Formula, System, Method, Remark, κ_lat(200 K) [W/(m K)], κ_lat(400 K) [W/(m K)], κ_lat(600 K) [W/(m K)]
alpha-gallium oxide, "interstitial Ni atom, defect conc. 1E20/cm3, q = +2, 2 unpaired e⁻, directional avg., excl. free-carrier scattering", HSE06 (partly with r²SCAN force constants) + T-matrix and Boltzmann transport, the same calculation in r2SCAN missed its lab check on dopants that give free carriers; the defect's scattering is probably a little low; leaves out scattering by the defect's spin or reorientation, 18.2, 9.16, 6.31